First-principles data

Task: estimate the r2SCAN result for the neutral point defect V_Mg in gamma-magnesium hydride in Pbcn, #60 (24-atom cell, H-rich).
Answer: formation energy 2.14 eV